Calculated properties

r²SCAN+rVV10 run on antipolar orthorhombic (Pbca) Hf0.5Zr0.5O2 with Sc on 12.5% of the cation sites and compensating vacancies on 3.12% of the O sites, clamped to the polar phase's (111) plane at +2% biaxial strain, in its own lowest orientation, one quasi-random Hf14Zr14Sc4O62 cell (remark: not checked against measurements) finished: calculated band gap (counting any defect levels) = 4.13 eV
DD-PBE0 on r²SCAN+rVV10 geometries run on Be-doped rock-salt CaO (8 Be replacing Ca in 16 formula units), one quasirandom arrangement, vanishing stress tensor, sp. gr. P1 (remark: not checked against measurements; the rock-salt cell is probably only metastable; the rock-salt cell is partly reconstructed) finished: calculated band gap = 6.58 eV
r²SCAN+rVV10 run on HfSe2-supported HfSSe layer (S-Hf-Se bottom to top) in AbC AbC registry, sites labeled bottom to top, uppercase for anions and lowercase for cations, strained to the same lattice parameter (remark: not checked against measurements) finished: calculated band gap = 0.80 eV
DFT-LDA run on monoclinic (P21/c) HfO2 with Ho on 18.8% of the cation sites and compensating vacancies on 4.69% of the O sites, stress-free, one quasi-random Hf26Ho6O61 cell (remark: not checked against measurements; 4f levels left out) finished: calculated band gap (counting any defect levels) = 3.74 eV
r²SCAN+rVV10 run on Na-doped tetragonal (P42/nmc) ZrO2 with Na on 6.25% of cation sites and compensating vacancies on 4.69% of O sites, zero stress, one Zr30Na2O61 special quasirandom structure (SQS) (remark: not checked against measurements) finished: calculated band gap (counting any defect levels) = 4.37 eV
DFT-LDA run on zinc and titanium co-doped GaN, hexagonal BN-like polymorph with planarity enforced, 8.33% and 8.33% of cation sites respectively, in-plane cell vectors of the wurtzite phase's (0001) plane scaled by 0% biaxial strain, one special quasi-random Ga40Zn4Ti4N48 cell (remark: the same calculation in HSE06 missed its lab check) finished: calculated band gap (counting any defect levels) = 1.72 eV
r²SCAN+rVV10 run on Ba-substituted perovskite SrTiO3 (4 Ba on Sr sites per 8 formula units), one quasi-random cell, (110) film at 0% biaxial strain, space group Cc (remark: not checked against measurements; for one orientation of the dopants) finished: calculated band gap = 2.52 eV
HSE06 on r²SCAN+rVV10 geometries run on bilayer of WSiGeN4 (N-Si-N-W-N-Ge-N from the bottom) on WSiGeN4 (N-Ge-N-W-N-Si-N from the bottom) in AbBcBbA BaAcAaB stacking, stacking written from the bottom layer up, anion sites capitalized (remark: not checked against measurements) finished: calculated band gap = 2.17 eV
DFT-LDA run on polar orthorhombic (Pca21) HfO2 with Y on 6.25% of the cation sites and compensating vacancies on 1.56% of the O sites, (111) film at +1% biaxial strain, one quasi-random Hf30Y2O63 cell (remark: not checked against measurements) finished: calculated band gap (counting any defect levels) = 3.42 eV
GGA-PBEsol run on Be-doped rock-salt MgO (6 Be replacing Mg in 16 formula units), one quasirandom arrangement, vanishing stress tensor, sp. gr. P1 (remark: not checked against measurements; the rock-salt cell is probably only metastable; the rock-salt cell is far from its ideal form) finished: calculated band gap = 3.54 eV
HSE06 on r²SCAN+rVV10 geometries run on wurtzite AlN doped with O (6.25% of anion sites), charge-compensated by cation vacancies (2.08% of cation sites), (0001) film at -3% biaxial strain, Al47N45O3 cell, uniform polarization reversal through the layered hexagonal structure finished: calculated band gap (at the transition state) = 5.10 eV
HSE06 hybrid DFT run on polar orthorhombic (Pca21) Hf0.25Zr0.75O2 with Ti on 3.12% of the cation sites, zero stress, one Zr24Hf7TiO64 special quasirandom structure (SQS) (remark: not checked against measurements) finished: calculated band gap (counting any defect levels) = 4.80 eV
HSE06 hybrid DFT run on wurtzite-type ZnS with magnesium substituted on 33.3% of the cation sites, zero stress, one Zn32Mg16S48 special quasirandom structure (SQS) (remark: this method missed its lab check) finished: calculated band gap (counting any defect levels) = 3.69 eV
GGA-PBEsol run on (Sc, V)-codoped t-HfO2 (P42/nmc) with dopants on 3.12% and 3.12% of cation sites, respectively, zero stress, one Hf30ScVO64 special quasirandom structure (SQS) (remark: not checked against measurements) finished: calculated band gap (counting any defect levels) = 2.49 eV
DD-PBE0 on r²SCAN+rVV10 geometries run on Sr4Ti3O10 in the Ruddlesden-Popper structure with 2 substitutional Hf on the Ti sublattice per 2-formula-unit cell, most stable ordering identified (P21/c), optimized at zero stress (remark: not checked against measurements; the Ruddlesden-Popper cell can't hold tilts that may lower it; its symmetry isn't settled) finished: calculated band gap = 3.68 eV
r2SCAN meta-GGA run on nonpolar Pbcn phase of Hf0.5Zr0.5O2 with 3.12% cation-site La and 1.56% anion-site F substitution, zero stress, one Zr16Hf15LaO63F special quasirandom structure (SQS) (remark: not checked against measurements) finished: calculated band gap (counting any defect levels) = 4.97 eV